Simulation summary

GAM run on Rb2NiH4 (space group I4/mmm, no. 139) finished: lowest optical phonon frequency at Γ (imaginary shown as negative) = 64.52 cm-1, mean high-frequency relative permittivity = 2.874, zero-frequency electronic refractive index (directional average) = 1.695
PBEsol run on Sc5SiS4 (space group I4/m, no. 87) finished: lowest optical phonon frequency at Γ (imaginary shown as negative) = 138.3 cm-1
PBEsol run on MoCo3Si5 (space group P3m1, no. 156) finished: lowest optical phonon frequency at Γ (imaginary shown as negative) = 113.2 cm-1
PBEsol run on Sc4BBr3Cl2 (space group C2/m, no. 12) finished: lowest optical phonon frequency at Γ (imaginary shown as negative) = 68.81 cm-1
PBEsol run on CaAgAsO4 (space group I-4, no. 82) finished: lowest optical phonon frequency at Γ (imaginary shown as negative) = 47.53 cm-1, mean high-frequency relative permittivity = 3.116, zero-frequency electronic refractive index (directional average) = 1.765
PET-OMat-S (machine-learned potential) run on Rb5Cl4I (space group C2/m, no. 12) finished: lowest optical phonon frequency at Γ (imaginary shown as negative) = 36.05 cm-1
r2SCAN run on Sr3PtGa3Ge2 (space group P-62m) finished: lowest optical phonon frequency at Γ (imaginary shown as negative) = 70.24 cm-1
PET-OMat-S (machine-learned potential) run on Ga4BAs4Sb (space group R3m, no. 160) finished: lowest optical phonon frequency at Γ (imaginary shown as negative) = 37.88 cm-1